Calculated properties

| Crystal | Space group | Functional | Remark | Result |
|---|---|---|---|---|
| In₆O | R3̄m, #166 | PBEsol | - | formation energy -0.12 eV per atom |
| V3GaC | Cmcm | optB88-vdW | doubtful: it includes the strain energy of another functional's geometry | formation energy -0.44 eV per atom |
| ordered Na₀.₅Li₀.₅NbS₂ | P3̄m1, #164 | PET-OMat-S (machine-learned potential) | - | formation energy -1.27 eV per atom |
| Zn₄Pt₄RhIr₃Hf₄ | P4̄3m, #215 | MACE-MPA-0 (machine-learned potential) | - | lowest optical phonon at the zone centre (negative if imaginary) 44.62 cm⁻¹ |